HSE06 on r2SCAN geometries gives a Ga atom (bonded to 4 O; 2.71 Å from the defect) at an O vacancy (charge +2; the missing O was bonded to 1 In and 2 Zn; nearest metals In at 2.2 Å, Zn at 2.4 Å, Zn at 2.5 Å, Ga at 2.7 Å and Ga at 2.8 Å) in amorphous InGaZnO4 (a-InGaZnO4) (remark: such values missed their lab check; a learned potential made the glass) a quadrupole coupling C_Q of ⁷¹Ga of 26.0 MHz.
LDA gives wurtzite ZnO co-doped with Na (8.33% of cation sites) and Al (8.33% of cation sites) (stress-free, one quasi-random Zn40Na4Al4O48 cell) (remark: not checked against measurements) a lattice constant a of 3.201 Å and a lattice constant c of 5.151 Å.
r2SCAN+rVV10 gives the reaction Ge2H6(g) → GeH3* + GeH3* (dissociative adsorption) at the two atoms of one dimer (bare Si and bare Si) on H-precovered Si(001)-(2×1), reaction site excepted, with one C atom as the nearest non-bonded top-layer neighbour of like type (2.36 nm² cell) (remark: other bonds change too; the product isn't quite the equation's) a zero-point correction to the reaction energy (from the separated reactants to the product) of -0.02 eV.
harmonic transition-state theory on optB88-vdW//rev-vdW-DF2 predicts that the elementary step SiCl2SiCl3* → SiCl3* + SiCl2* on CoSi(100) with mixed Co/Si termination (remark: the same calculation in rev-vdW-DF2 missed its lab check on barriers; an adsorbate has partly split; the saddle has no imaginary mode on a rigid slab; the barrier may be far too high, as the path may not begin at the reactant's lowest pose) has a log10 of the forward rate constant in s⁻¹ (200 °C) of 9.8, a log10 of the forward rate constant in s⁻¹ (300 °C) of 10.4 and a log10 of the forward rate constant in s⁻¹ (400 °C) of 10.8.
r2SCAN-D4//ωB97X-D3(BJ) gives gaseous Ru(PH3) (name: (phosphine)ruthenium) (remark: the singlet is spin-contaminated, so the true gap is probably about twice this; a species has a lower, rearranged form) an electronic energy of the singlet relative to the triplet of 0.10 eV.
r2SCAN+rVV10+SOC gives Hf-for-W substitution in a freestanding 2H-phase WSe2 monolayer (remark: such values missed their lab check) a transition level above valence band (0/-1) of 0.45 eV, a transition level below conduction band (0/-1) of 0.96 eV, a transition level relative to the vacuum level (0/-1) of -4.64 eV, a transition level above valence band (-1/-2) of 1.25 eV, a transition level below conduction band (-1/-2) of 0.16 eV and a transition level relative to the vacuum level (-1/-2) of -3.84 eV.
r2SCAN-D4//ωB97X-D3(BJ) gives the gas-phase ion-pair formation e⁻ + GeCl2(PMe3) → GeCl2⁻ + PMe3⁺ + e⁻ (remark: not checked against measurements) a thermochemical threshold energy at 0 K of 7.20 eV.
ωB97M-V/SMD//B3LYP-D4 with 12 explicit outer waters predicts that the acid dissociation C2H6NO2⁺ ⇌ C2H5NO2 + H⁺ in water (ligand, in any protonation state: acetohydroxamate) (remark: the method's mean absolute error on like measurements is 1.1 log units) has a pKa at 25 °C of 0.3 and a standard Gibbs energy of reaction at 25 °C of 1.7 kJ/mol.
CCSD(T)//ωB97X-D3(BJ) predicts that the gas-phase dissociation EtCHO → CH2CH2CHO + H (parent molecule: propanal) (remark: not checked against measurements) has a bond dissociation energy at 0 K of 4.31 eV.
ωB97M-V//ωB97X-D3(BJ) gives the gas-phase ion-pair formation e⁻ + SeMeCl → SeCl⁻ + CH3⁺ + e⁻ (remark: not checked against measurements) a thermochemical threshold energy at 0 K of 9.93 eV.
r2SCAN+rVV10 predicts that the reaction Mo(CO)6 → Mo(CO)5* + CO* at a full inhibitor layer of thiophene (bound by thiophene → C4H4S*; 2.7 per nm²) on clean W(110) (1.48 nm² cell) (remark: not checked against measurements; other bonds change too) has a reaction energy (from the separated reactants to the adsorbed products) of -2.96 eV.
ωB97M-V/SMD//B3LYP-D4 with no outer waters gives aqueous [BiCl(H2O)7]²⁺ (dodecahedral, singlet) a Wiberg bond order from Bi to Cl of 0.60, a lowest Wiberg bond order from Bi to water of 0.15 and a highest Wiberg bond order from Bi to water of 0.24.
ωB97X-D3(BJ) gives gaseous MoCl5(SMe)⁺ (doublet, rearranged, cation of: pentachloro(methanethiolato)molybdenum) a shortest Mo-Cl distance of 2.159 Å and a Mo-S distance of 2.533 Å.
r2SCAN ΔSCF gives an In atom (neighbours O at 2.05, 2.15, 2.26, 2.40 and 2.64 Å; H at 1.72 Å; nearest metal Ga at 3.20 Å; 1.72 Å from the defect) at interstitial H (charge -1; as H on metal; nearest metals In at 1.7 Å, Ga at 2.5 Å, Ga at 2.6 Å, Ga at 3.3 Å and Ga at 3.3 Å) in amorphous In-Ga-Zn oxide (In:Ga:Zn = 2:2:1) (remark: not checked against measurements; a learned potential made the glass; the structure isn't a minimum in HSE06; usually not the lowest form at this charge; without the cell's charged background, about 0.2 eV higher per unit of positive charge) a core-level In 3d binding-energy shift (relative to its element's mean in the defect-free film) of -0.06 eV.
rev-vdW-DF2//r2SCAN+rVV10 gives the etch reaction MgCl2(s) + DME(g) → MgCl2(DME)(g) (DME = 1,2-dimethoxyethane) of MgCl2 in its bulk form in R-3m (remark: only r2SCAN+rVV10 has a lab check's verdict) an overall reaction energy per atom removed of 0.73 eV.
r2SCAN predicts that a Zn atom (bonded to 4 O; to 5 O without the defect; 2.71 Å from the defect) at an O vacancy holding one H (charge +1; as H on metal; the missing O was bonded to 4 Zn; nearest metals Zn at 1.7 Å, Zn at 2.1 Å, Zn at 2.7 Å, Zn at 2.7 Å and Ga at 3.2 Å) in non-crystalline Ga-Zn oxide of metal composition Ga:Zn = 1:5 (remark: not checked against measurements; a learned potential made the glass; without the cell's charged background, about 0.2 eV higher per unit of positive charge; with the core hole its sign may differ) has an initial-state Zn 1s binding-energy shift (relative to its element's mean in the defect-free film) of 0.48 eV and an initial-state Zn 1s binding-energy shift (relative to the same atom without the defect) of 0.10 eV.
r2SCAN+rVV10 predicts that the reaction Hf(NMe2)4 → C8H23HfN4* + H* (by C-H scission; Hf(NMe2)4 = tetrakis(dimethylamido)hafnium) at a full inhibitor layer of bis(dimethylamino)dimethylsilane (bound by SiMe2(NMe2)2 → SiC6H17N2* + ½ H2; 1.2 per nm²), less one molecule per cell, on bare Pt(111) (1.67 nm² cell) has a Bader charge of the reacting C atom at the transition state of 0.24 e and a Bader charge of the reacting H atom at the transition state of 0.07 e.
transition-state theory on rev-vdW-DF2//r2SCAN+rVV10 gives the reaction TaCl5 → TaCl2* + Cl* + Cl* + Cl* (in which further bonds part too) on bare Mo(110) (1.12 nm² cell, gas at 10 Pa) (remark: this method missed its lab check on sticking probabilities; a higher saddle may lie on the way; an upper limit; no saddle was found; other bonds change too) a log10 of the net rate per site in s⁻¹, ignoring competing reactions (150 °C) of 4.1, a log10 of the net rate per site in s⁻¹, ignoring competing reactions (250 °C) of 4.1, a log10 of the net rate per site in s⁻¹, ignoring competing reactions (350 °C) of 4.0 and a log10 of the net rate per site in s⁻¹, ignoring competing reactions (450 °C) of 4.0.
r2SCAN gives Ni at the Σ5 (210)[001] symmetric tilt grain boundary in fcc Cu (substituting on the most compressed Cu site, one solute atom per 0.86 nm²) (remark: this method missed its lab check) a segregation energy from a substitutional site in bulk Cu (negative if bound) of 0.00 eV.
harmonic transition-state theory on RPBE//rev-vdW-DF2 gives the reaction Al(N(CH3)2)I* → AlI* + N(CH3)2* on Al-terminated γ-TiAl(110) a log10 of the forward rate constant in s⁻¹ (200 °C) of 4.3, a log10 of the forward rate constant in s⁻¹ (300 °C) of 5.9, a log10 of the forward rate constant in s⁻¹ (400 °C) of 7.0 and a log10 of the backward rate constant in s⁻¹ (300 °C, per site at unit coverages) of 9.2.
r2SCAN on r2SCAN+rVV10 geometries gives substitutional silicon at the Hf site in the 180° polarization domain wall lying on (010) in Pca2_1 Hf0.5Zr0.5O2 (with the tetragonal pattern kept and the polar layers in register, cations ordered in planes that alternate along c, at +1% biaxial strain across the polar axis, charge 0, defect at (0, 0, 0) of the non-polar parent's cell, one defect per 53 Å² of wall, wall moving with oxygen staying in its cation tetrahedron) (remark: not checked against measurements; the defect partly reverses its neighbours; the wall slides freely from some places) a highest overall climb for the wall to pass the defect (easier direction) of 0.941 eV and a highest overall climb for the wall to pass the defect (harder direction) of 0.941 eV.
rev-vdW-DF2 gives the surface reaction HCl(ads) → Cl(ads) + H(ads) on Si-terminated C49-phase TiSi2(021) (a < c < b setting) (remark: this method missed its lab check) an activation barrier from the adsorbed reactant of 0.05 eV and an energy of the transition state relative to the gas-phase reactant of -0.19 eV.
RPBE predicts that O diffusion in bulk fcc Rh (remark: the same calculation in r2SCAN missed its lab check) has a migration barrier of the interstitial O of 1.33 eV.
RPBE on rescaled r2SCAN geometries gives a free-standing 0.46 nm diameter [110] nanowire of Al in Fm-3m (3 atoms per repeat, 300 K, current along the wire) (remark: not checked against measurements) a ballistic conductance (Fermi level shifted by -0.2 eV) of 4.74 G₀, a ballistic conductance (Fermi level shifted by -0.1 eV) of 4.99 G₀, a ballistic conductance (Fermi level shifted by +0.1 eV) of 4.95 G₀ and a ballistic conductance (Fermi level shifted by +0.2 eV) of 3.91 G₀.